First-principles data

With RPBE//r2SCAN+rVV10, we obtain for the reaction Cl(g) → Cl(surface) on Cl adsorbed on clean cubic TaN(100), coverage 7.8 nm⁻² (0.77 nm² cell) (remark: not checked against measurements; r2SCAN+rVV10's magnetism here may be an artefact; the starting surface has a lower form) a mean reaction energy (from zero up to this coverage) of -3.37 eV.
Calculations on the reaction N(surface) + 3/2 F2(g) → 3 F(surface) + 1/2 N2(g) on initially bare β-Si3N4(10-10), after replacing 0.8 N per nm² by 3 F each (1.32 nm² cell) with RPBE//r2SCAN+rVV10 (remark: not checked against measurements; a rebuilt layer, which a real surface needn't reach) yield a mean reaction energy (from zero up to this coverage) of -15.87 eV.
Calculations on the reaction F(g) → F(surface) on F adsorbed on clean W(110), coverage 1.2 nm⁻² (0.85 nm² cell) with r2SCAN+rVV10 (remark: this method missed its lab check) yield a mean reaction energy (from zero up to this coverage) of -4.97 eV.
Calculations on the reaction HF(g) → F(surface) + 1/2 H2(g) on TiN(111), with a full layer of O in the places of the next N, after adsorbing 9.7 F per nm² (0.93 nm² cell) with rev-vdW-DF2//r2SCAN+rVV10 (remark: not checked against measurements; a rebuilt layer, which a real surface needn't reach) yield a mean reaction energy (from zero up to this coverage) of -0.76 eV.
Calculations on the reaction OH(surface) + 1/2 Cl2(g) → Cl(surface) + 1/2 O2(g) + 1/2 H2(g) on Si0.5Ge0.5(100), with OH on each dimer's Si and H on its Ge, on alternate sides of the row, after replacing 0.8 OH per nm² by Cl (1.23 nm² cell) with RPBE//r2SCAN+rVV10 (remark: r2SCAN+rVV10 missed its lab check on metals; one random arrangement of the alloy) yield a mean reaction energy (from zero up to this coverage) of 1.20 eV.
With RPBE//r2SCAN+rVV10, we obtain for the reaction HF(g) → HF(surface, split or whole) on H-terminated Si(100)-(2×1), one H per dimer atom, with 1.7 HF per nm² adsorbed (1.18 nm² cell) (remark: r2SCAN+rVV10 missed its lab check on metals; a rebuilt layer, which a real surface needn't reach) a mean reaction energy (from zero up to this coverage) of -0.89 eV and a mean reaction energy (from 0.8 per nm² up to this coverage) of -1.04 eV.
Calculations on the reaction HCl(g) → HCl(surface, split or whole) on initially clean MgO(100) with 5.7 adsorbed HCl molecules per nm² (1.41 nm² cell) with RPBE//r2SCAN+rVV10 (remark: not checked against measurements; a rebuilt layer, which a real surface needn't reach) yield a mean reaction energy (from zero up to this coverage) of -0.74 eV and a mean reaction energy (from 2.8 per nm² up to this coverage) of -0.61 eV.
With RPBE//r2SCAN+rVV10, we obtain for the reaction 1/2 O2(g) → O(surface) on O adsorbed on clean Al(110), coverage 8.9 nm⁻² (0.90 nm² cell) (remark: r2SCAN+rVV10 missed its lab check; a rebuilt layer, which a real surface needn't reach) a mean reaction energy (from zero up to this coverage) of -4.09 eV and a mean reaction energy (from 6.7 per nm² up to this coverage) of -4.13 eV.
With r2SCAN+rVV10, we obtain for the reaction 1/2 H2(g) → H(surface) on initially bare Cu(100), after adsorbing 3.9 H per nm² (1.01 nm² cell) (remark: this method missed its lab check) a mean reaction energy (from zero up to this coverage) of -0.26 eV and a mean reaction energy (from 1.0 per nm² up to this coverage) of -0.25 eV.
With rev-vdW-DF2//r2SCAN+rVV10, we obtain for the reaction NH3(g) → N(surface) + 3/2 H2(g) on N adsorbed on clean Ru(0001), coverage 5.3 nm⁻² (0.76 nm² cell) (remark: r2SCAN+rVV10 missed its lab check) a mean reaction energy (from zero up to this coverage) of -0.09 eV.
With RPBE//r2SCAN+rVV10, we obtain for the reaction 1/2 Cl2(g) → Cl(surface) on Ir(111), with a quarter layer of O in fcc hollows (2×2), after adsorbing 11.8 Cl per nm² (1.02 nm² cell) (remark: r2SCAN+rVV10 missed its lab check; a rebuilt layer, which a real surface needn't reach; r2SCAN+rVV10's magnetism here may be an artefact) a mean reaction energy (from zero up to this coverage) of -0.51 eV and a mean reaction energy (from 7.9 per nm² up to this coverage) of -0.41 eV.
Calculations on the reaction HBr(g) → Br(surface) + 1/2 H2(g) on initially bare Ge(100), with buckled dimers (p(2×2)), after adsorbing 12.5 Br per nm² (1.28 nm² cell) with rev-vdW-DF2//r2SCAN+rVV10 (remark: r2SCAN+rVV10 missed its lab check on metals; a rebuilt layer, which a real surface needn't reach) yield a mean reaction energy (from zero up to this coverage) of -0.87 eV.
Calculations on the reaction OH(surface) + 1/2 F2(g) → F(surface) + 1/2 O2(g) + 1/2 H2(g) on rearranged OH-bearing amorphous SiO2 slab with 1.4 F atoms per nm² in place of OH (1.45 nm² cell) with HSE06//r2SCAN+rVV10 (remark: not checked against measurements; one patch of a glass that a learned potential made) yield a mean reaction energy (from zero up to this coverage) of -0.67 eV.
With r2SCAN+rVV10, we obtain for the reaction 1/2 S2(g) → S(surface) on clean RuAl(110) surface after uptake of 8.0 S atoms/nm² (1.00 nm² cell) (remark: this method missed its lab check; r2SCAN+rVV10's magnetism here may be an artefact) a mean reaction energy (from zero up to this coverage) of -2.85 eV and a mean reaction energy (from 4.0 per nm² up to this coverage) of -2.51 eV.
With RPBE//r2SCAN+rVV10, we obtain for the reaction O(surface) + F2(g) → 2 F(surface) + 1/2 O2(g) on initially bare rutile TiO2(110), after replacing 5.2 O per nm² by 2 F each (1.15 nm² cell) (remark: not checked against measurements; sensitive to the slab's thickness) a mean reaction energy (from zero up to this coverage) of -4.07 eV.
Calculations on the reaction 1/2 Br2(g) → Br(surface) on initially bare NiSi(010), in the setting Pnma, whose b is the shortest axis, after adsorbing 14.2 Br per nm² (1.13 nm² cell) with RPBE//r2SCAN+rVV10 (remark: not checked against measurements; a rebuilt layer, which a real surface needn't reach; the starting surface has a lower form) yield a mean reaction energy (from zero up to this coverage) of -0.86 eV and a mean reaction energy (from 10.6 per nm² up to this coverage) of -0.21 eV.
With RPBE//r2SCAN+rVV10, we obtain for the reaction HF(g) → HF(surface, split or whole) on fluorinated cubic bixbyite In2O3(111) (initial bridging F density 3.4 nm⁻²) at an adsorbed HF coverage of 1.1 nm⁻² (1.78 nm² cell) (remark: not checked against measurements; a rebuilt layer, which a real surface needn't reach) a mean reaction energy (from zero up to this coverage) of -0.55 eV and a mean reaction energy (from 0.6 per nm² up to this coverage) of -0.43 eV.
With RPA@PBEsol//r2SCAN+rVV10, we obtain for the reaction O(surface) + 2 HF(g) → 2 F(surface) + H2O(g) on rearranged F-bearing amorphous HfO2 surface in which 5.0 O atoms per nm² have each been replaced by 2 F (1.20 nm² cell) (remark: not checked against measurements; a rebuilt layer, which a real surface needn't reach; one patch of a glass that a learned potential made) a mean reaction energy (from zero up to this coverage) of -1.28 eV.
With HSE06//r2SCAN+rVV10, we obtain for the reaction N(surface) + 3 HCl(g) → 3 Cl(surface) + NH3(g) on AlN(10-10), starting from the clean surface, with 4.3 N per nm² each exchanged for 3 Cl (0.93 nm² cell) (remark: not checked against measurements; a rebuilt layer, which a real surface needn't reach) a mean reaction energy (from zero up to this coverage) of -3.20 eV and a mean reaction energy (from 3.2 per nm² up to this coverage) of -1.52 eV.
With RPBE//r2SCAN+rVV10, we obtain for the reaction HCl(g) → HCl(surface, split or whole) on initially bare wurtzite ZnO(10-10) slab with 3.0 adsorbed HCl per nm² (1.34 nm² cell) (remark: not checked against measurements) a mean reaction energy (from zero up to this coverage) of -1.72 eV and a mean reaction energy (from 1.5 per nm² up to this coverage) of -1.66 eV.
Calculations on the reaction HF(g) → F(surface) + 1/2 H2(g) on initially bare CoSi2(111), ending in a Si-Co-Si trilayer, after adsorbing 16.4 F per nm² (1.10 nm² cell) with RPBE//r2SCAN+rVV10 (remark: not checked against measurements; a rebuilt layer, which a real surface needn't reach; r2SCAN+rVV10's magnetism here may be an artefact) yield a mean reaction energy (from zero up to this coverage) of -0.93 eV.
With r2SCAN+rVV10, we obtain for the reaction HF(g) → HF(surface, split or whole) on structurally rearranged OH-functionalized amorphous Al2O3 that has adsorbed 1.8 HF molecules per square nanometer (1.11 nm² cell) (remark: not checked against measurements; a rebuilt layer, which a real surface needn't reach; one patch of a glass that a learned potential made) a mean reaction energy (from zero up to this coverage) of -1.62 eV and a mean reaction energy (from 0.9 per nm² up to this coverage) of -1.30 eV.
Calculations on the reaction HCl(g) → Cl(surface) + 1/2 H2(g) on Cl adsorbed on clean Ag(100), coverage 9.0 nm⁻² (1.33 nm² cell) with RPBE//r2SCAN+rVV10 (remark: r2SCAN+rVV10 missed its lab check; a rebuilt layer, which a real surface needn't reach) yield a mean reaction energy (from zero up to this coverage) of -0.14 eV.
With r2SCAN+rVV10, we obtain for the reaction HBr(g) → Br(surface) + 1/2 H2(g) on Br adsorbed on clean Au(100), coverage 17.8 nm⁻² (1.34 nm² cell) (remark: this method missed its lab check; a rebuilt layer, which a real surface needn't reach) a mean reaction energy (from zero up to this coverage) of -0.21 eV.